DFT results

GaMg₂ (P6̄2c) by PBE -> modulus of rigidity 16 GPa, Young's modulus of elasticity 43 GPa
GaLiI₄ (P2₁/c) by r2SCAN+rVV10 -> cell volume per atom 36 Å³/atom
EuBrF (Pnma) by r2SCAN (remark: the magnetic order is undecided) -> max. atomic moment 6.74 μB, net magnetization 1.20 T, min(E_non-FM) − EFM 1 meV per magnetic atom
TcN (Imm2) by r2SCAN -> density 8.07 g/cm^3, decomposition energy ΔEd (compound minus competing phases) 97 meV/atom, cohesion energy 5.59 eV atom⁻¹, electronic density of states at the Fermi level N(EF) 0.49 per eV per atom
BiSr₃O₃I₃ (P2₁/m) by r2SCAN -> clamped-ion permittivity ε∞ computed with the r2SCAN functional 3.70
BiSbTe₃ (R3m) by rev-vdW-DF2 -> theoretical minimum vertical gap of the isolated monolayer minus its band gap 0.26 eV, ionisation energy of a free-standing layer 5.32 eV, vacuum level difference across the freestanding monolayer 0.05 eV, theoretical Eg(monolayer) − Eg(bulk) 0.60 eV, net magnetic moment per unit area of a freestanding monolayer 0 μB per nm²
FeBaSiO₄ (P2₁) by r2SCAN+U -> magnetic moment per atom 0.6 μB per atom
Co₃Ta (R3̄m) by r2SCAN -> max. atomic moment 0.99 μB, net magnetization 0.46 T, abs(P(EF)) 91 %
FeLi₃O₄ (C2/m) by r2SCAN+U -> formation energy -1.8 eV atom⁻¹
NiMgO₂ (R3̄m) by r2SCAN -> magnetic moment per atom 0.0 μB per atom
V₃Cr₅O₁₆ (C2) by r2SCAN+U -> max. atomic moment 2.29 μB, net magnetization 0.65 T, abs(P(EF)) 100 %, min(E_non-FM) − EFM 28 meV per magnetic atom
VUN₂ (Pnma) by r2SCAN -> B0 244 GPa